Calculated properties

amorphous SiO2 slab bearing 4.1 OH per square nanometer of surface, band of the rock of CH3 bonded to O (6 modes per cell) at the reacting site after the step O-H* + Si(nPr)(OMe)3 → O-Si(OMe)3* + C3H8, 1.5 nm² cell; r2SCAN+rVV10 (remark: such values missed their lab check in r2SCAN+rVV10; one small patch, and a learned potential made the glass; the product may have lower forms); harmonic wave number of the lowest-energy mode in the band: 1174 1/cm; highest harmonic normal-mode frequency within the band: 1208 1/cm
CaF2(111), reaction Ca* + 2 F* + PMe3(g) → Ca vacancy + CaF2(PMe3)(g) at a top Ca atom (originally bonded to 7 F), 1.52 nm² cell; rev-vdW-DF2//r2SCAN+rVV10 (remark: not checked against measurements); total reaction energy per atom removed: 5.13 eV
gas-phase ligand exchange Ir(Me-amd)(CO)2 + SiH3N(CH3)2 → Ir(N(CH3)2)(CO)2 + SiH3N(C(CH3)(NCH3))(CH3), Me-amd: N,N'-dimethylacetamidinate; PW6B95-D3(BJ)//ωB97X-D3(BJ) (remark: not checked against measurements; a far lower saddle may exist); relative enthalpy ΔH of the singlet TS in step 2 of 2 at 298 K (separated reactants as zero): 67.7 kJ mol⁻¹
alpha-Al2O3 in R-3c, Mn on Al's site, charge +1, spin 3/2, about C3 symmetry, nucleus: O with 3 Al at 1.88 to 2.02 Å and 1 Mn at 1.92 Å, 1.92 Å from the atom with the most spin, mean of 3 alike; HSE06; smallest-magnitude principal value of the ¹⁷O hyperfine tensor: -1.44 MHz; intermediate-magnitude principal value of the ¹⁷O hyperfine tensor: -3.33 MHz; largest-magnitude principal value of the ¹⁷O hyperfine tensor: 5.64 MHz; core contribution to the ¹⁷O Fermi contact term: -1.10 MHz
clean GaN(10-10) surface, Pt atom (bonded to 4 C, and to N of the surface) of intact adsorbed Pt(MeCp)Me3, coverage 1.01 per nm²; HSE06 ΔSCF on r2SCAN+rVV10 geometries (remark: not checked against measurements; partly dissociated, with a bond stretched by over 18%; at best metastable, as a reacted form is lower; less sure for a transition metal in a compound); core-level Pt 4f7/2 binding-energy shift (relative to Pt bonded to 8 C in gaseous Pt(MeCp)Me3): -0.30 eV
β-Si3N4(0001) (OH: 6.0 nm⁻², NH: 6.0 nm⁻²), band of the N-H stretch of hydrogen-bonded NH bonded to two Si (2 modes per cell) at the reacting site before the step O-H* + HfCl4 → O-HfCl3* + HCl, 1.5 nm² cell; rev-vdW-DF2; d_avg of the bonds involved in the stretching mode: 1.032 Å
dititanium nitride (Ti2N) in P42/mnm, one B atom captured by the Ti monovacancy; r²SCAN (remark: not checked against measurements); log₁₀ cv for 50% B trapping at 100 °C (cv in vacancies per host atom): -3.3; log₁₀ cv for 50% B trapping at 400 °C (cv in vacancies per host atom): -1.8; log₁₀ cv for 50% B trapping at 800 °C (cv in vacancies per host atom): -1.1
elemental rhodium (Rh) in Fm-3m, in tension along [221], other stresses relaxed; r²SCAN; tensile modulus at low strain: 458 GPa
amorphous Ga-Zn-O with Ga:Zn = 1:1, mean spectrum of 8 random O atoms, defect-free, quenched sample 6, 1 eV broadening, energy scale calibrated to ZnO's measured peak; r2SCAN with a full core hole (remark: not checked against measurements; a learned potential made the glass); peak photoabsorption cross section in the single-peaked O K-edge spectrum: 1.13 Mb
Te-site-doped 2H-MoTe2 (P63/mmc) with an atomic ratio N/(Te + N) of 1.56% (4.1×10²⁰ cm⁻³), bulk layered crystal, periodic array of neutral dopants, at the undoped r2SCAN+rVV10 lattice, no spin-orbit coupling; TASK on r2SCAN+rVV10 geometries (remark: not checked against measurements; its carriers are neither clearly free nor bound; the valence band edge is ill-defined); calculated average majority-spin in-gap impurity band energy relative to the VBM: 0.12 eV; calculated lower edge of the majority-spin in-gap impurity band relative to the VBM: 0.08 eV; calculated highest energy of the dopant-induced gap band in the majority spin channel with respect to the VBM: 0.15 eV; proportion of majority-spin in-gap impurity band states occupied by electrons: 97 %; projection of the spin-up (majority) in-gap impurity band onto the N atom: 7 %; proportion of the impurity-induced majority-spin gap states on the nitrogen atom's nearest neighbours: 15 %
Mn at the coincidence interface of Cu(111) with two sheets of 2H-MoS2, most stable site, one solute atom per 1.04 nm², matched at 19:12 surface cells, rotated by 6.6°, MoS2 strained by -0.2% and -0.2%; r2SCAN+rVV10 (remark: an idealized interface, with no sites tried inside the MoS2); minimum Mn-Cu distance from the solute: 2.54 Å; Bader charge of the Mn solute: 0.71 e; local magnetic moment of the Mn solute from Hirshfeld analysis: 3.83 μ_B; Voronoi volume VV of solute Mn: 11.8 Å^3
dinickel silicide (Ni2Si) in Pnma, P on Si's site near Si on Ni's site, replacing one 4c Ni atom whose nearest neighbor is Si at 2.29 Å; RPBE (remark: not checked against measurements); formation energy referenced to P_Ni, for the Wyckoff 4c Ni site with nearest-neighbor Si at 2.29 Å: -0.26 eV
fluorinated bixbyite In2O3(111) with 3.4 F/nm², reaction In(NH2)3* → In vacancy + In(NH2)3(g) at a top In atom (originally bonded to 3 O and 3 F), 1.78 nm² cell; HSE06-D3(BJ)//r2SCAN+rVV10 (remark: not checked against measurements); desorption energy of the etching product: 5.72 eV
Pd3Be in Cmcm; TASK (remark: not checked against measurements); a-axis ρ₀λ figure of merit in the constant-mean-free-path approximation: 9.75 ×10⁻¹⁶ Ω m²; resistivity–mean free path product for transport along b, constant-λ approximation: 12.4 ×10⁻¹⁶ Ω m²; ρ₀λ product along c (constant mean free path approximation): 14.7 ×10⁻¹⁶ Ω m²; ρλ averaged over directions at constant λ: 11.9 ×10⁻¹⁶ Ω m²
Ge(111), with one H on each top Ge atom, after adsorbing 21.7 O per nm², reaction O(g) → O(surface), 1.25 nm² cell; RPBE//r2SCAN+rVV10 (remark: r2SCAN+rVV10 missed its lab check on metals; a rebuilt layer, which a real surface needn't reach); ΔEr averaged over coverage from 0 to this value: -5.07 eV
silicon-rich amorphous SiN:H network in which H makes up 13% of the atoms (Si52N56H16 cell), one H2 molecule, at one cell's bottleneck, in a ring of 7 Si and 5 N atoms, centred 1.3 Å from the nearest atom of the undisturbed glass, closest contact H to H 1.54 Å; transition-state theory on r2SCAN+rVV10 (remark: not checked against measurements; the glass is a bond-switching model; uncertain by an order of magnitude or more; a real film may be far more permeable); base-10 logarithm of the gas permeability of that cell in mol/(m·s·Pa) at 25 °C in the dilute limit: -59.4; base-10 logarithm of the gas permeability of that cell in mol/(m·s·Pa) at 200 °C in the dilute limit: -42.5; base-10 logarithm of the gas permeability of that cell in mol/(m·s·Pa) at 400 °C in the dilute limit: -33.9
Al0.25Ga0.75N coherently grown on (0001)-oriented GaN, Ga atom (bonded to 3 N at 1.97 to 2.08 Å and 1 Ga at 2.67 Å; 1.8 Å from the defect's centre; 0.9 Å into the GaN from the interface at the Ga face (0001) of GaN) at an N vacancy (charge -1; 1.6 Å into the GaN from the interface at the Ga face (0001) of GaN) in a stack; HSE06 (remark: one small model of the interface; the alloy is an ordered stand-in); gallium partial atomic charge (IAO scheme, ground state): 0.54 e
reaction Ir(CH2CHCHCH2)(Cp)* → Ir(CH2CHCHCH2)* + (Cp)* on Ir(111) precovered with 1.9 (Cp) per nm², 1.61 nm² cell; RPBE//rev-vdW-DF2 (remark: the layer has a lower arrangement that the search missed; DFT didn't follow the whole path; the reactant is unbound in this method, so this means little); activation energy from the adsorbed reactant: 1.71 eV
ordered AlSb0.5As0.5 in P-4m2, Si substitutional on As (Si_As), an ordered alloy; DD-RSH-CAM (remark: spin-orbit coupling matters here, and is left out; may be too deep; this method missed its lab check); (−/0) CTL above the VBM: 0.26 eV; (−/0) CTL below the CBM: 1.16 eV
homogeneous gas reaction in which Ta(CH3)3Cl2 and Zn(C2H5)2 swap ligands to yield Ta(C2H5)(CH3)2Cl2 and Zn(C2H5)(CH3); r2SCAN-D4//ωB97X-D3(BJ) (remark: not checked against measurements; DFT didn't confirm the whole path); relative enthalpy ΔH of the singlet TS in step 2 of 2 at 298 K (separated reactants as zero): 18.2 kJ mol⁻¹
reaction cyclo[C(CH2)CCHCHCH]* → cyclo[C(CH)CCHCHCH]* + H* on Si-terminated PtSi(011) (axes b < a < c) precovered with 15.8 Si per nm², 1.58 nm² cell; harmonic transition-state theory on rev-vdW-DF2 (remark: this method missed its lab check on clean surfaces' barriers; the surface itself rearranges; the layer rearranges into a lower form than its reference; an adsorbed state may be short-lived; the layer rearranges into a higher form than its reference, and a lower one may exist; the search may have missed a lower arrangement of the layer); log10(k_rev/s⁻¹) at 300 °C, per site at unit coverages: 3.7
wurtzite AlN in P63mc, P on N's site, net spin 0 μB at charge +4 and 1 μB at charge +3; HISS (remark: it has rearranged away from the named sites; the same atoms are lower as another defect; an unsure charge correction; this method missed its lab check); (3+/4+) CTL above the VBM: 0.54 eV; (3+/4+) CTL below the CBM: 6.08 eV
SiH2(NHtBu)2 adsorbed on bare bixbyite Y2O3(111), coverage 0.52 per nm², intact; ωB97M-V//r2SCAN+rVV10 (remark: not checked against measurements); adsorbate binding energy Eb (more negative = stronger binding): -2.44 eV
fragmentation of surface-bound AlH(CH3)2 into surface-bound AlH(CH3) and CH3 on aluminum-terminated RuAl(100) with 14.9 predeposited aluminum atoms per square nanometer, 1.07 nm² cell; optB88-vdW//rev-vdW-DF2 (remark: this method puts whole depositions too far uphill; the layer is metastable); reaction energy with each species adsorbed separately: -0.03 eV